formula & symmetry & system & functional & remark & result \\
\hline
Rb2K2OBr2 & I4/mmm & (100) surface, 10.3 Å film & HSE06 hybrid DFT & - & average distance from each atom to its closest neighbor 2.856 Å; slab thickness d between the centres of the outermost atoms 7.848 Å; minimum distance between any two atoms 2.518 Å \\
Ag1 As1 Ba1 Te3 & P2$_1$/m & (110) surface plane, 7.8 Å thick layer & r2SCAN meta-GGA & - & average distance from each atom to its closest neighbor 2.806 Å; slab thickness d between the centres of the outermost atoms 6.794 Å; minimum distance between any two atoms 2.601 Å \\
CsF$_2$ & - & (001)-oriented film, thickness ≈ 11 Å, Br substituted for the outermost F & DFT (PBEsol) & - & average distance from each atom to its closest neighbor 2.419 Å; distance between the outermost atomic planes 13.03 Å \\
Ni$_3$Au$_2$CuSn$_6$ & P$\bar{3}$1m, trigonal & (11$\bar{2}$0) surface, 7.0 Å thick layer & r2SCAN meta-GGA & - & average distance from each atom to its closest neighbor 2.547 Å; slab thickness d between the centres of the outermost atoms 5.606 Å; minimum distance between any two atoms 2.524 Å \\
Zr3Ru2NiGa3 & P-62m & (10-10) surface, 18.4 Å film & r2SCAN meta-GGA & - & average distance from each atom to its closest neighbor 2.600 Å; slab thickness d between the centres of the outermost atoms 16.86 Å; minimum distance between any two atoms 2.470 Å \\
Ti4GeC2Bi & P-6m2 & (11-20) surface, 7.9 Å film & r2SCAN meta-GGA & - & average distance from each atom to its closest neighbor 2.242 Å; slab thickness d between the centres of the outermost atoms 7.893 Å; minimum distance between any two atoms 2.006 Å \\
V3Cr2Ru & P4/mmm & (101) surface, 5.5 Å film & r2SCAN meta-GGA & - & average distance from each atom to its closest neighbor 2.358 Å; slab thickness d between the centres of the outermost atoms 4.224 Å; minimum distance between any two atoms 2.333 Å \\
Sn$_2$SiGe$_2$ & C2/m, monoclinic & (110) surface, 9.7 Å thick layer & r2SCAN meta-GGA & - & average distance from each atom to its closest neighbor 2.607 Å; slab thickness d between the centres of the outermost atoms 9.201 Å; minimum distance between any two atoms 2.487 Å \\
C14 TaV$_2$ & - & (10$\bar{1}$0) surface, 13.1 Å thick layer & r2SCAN meta-GGA & - & average distance from each atom to its closest neighbor 2.584 Å; slab thickness d between the centres of the outermost atoms 11.76 Å; minimum distance between any two atoms 2.275 Å \\
Mn & Pm-3n & (110) surface, 8.5 Å film & DFT (PBEsol) & doubtful & average distance from each atom to its closest neighbor 2.262 Å; slab thickness d between the centres of the outermost atoms 7.852 Å; minimum distance between any two atoms 2.167 Å \\
Co$_2$Ni$_3$Al$_2$ & C2/m, monoclinic & (001) surface, 11.2 Å thick layer & DFT (PBEsol) & - & average distance from each atom to its closest neighbor 2.368 Å; slab thickness d between the centres of the outermost atoms 10.11 Å; minimum distance between any two atoms 2.321 Å \\
NiGaO3 & R-3 & (100) surface, 8.2 Å film & DFT (PBEsol) & - & average distance from each atom to its closest neighbor 1.831 Å; slab thickness d between the centres of the outermost atoms 7.966 Å; minimum distance between any two atoms 1.762 Å \\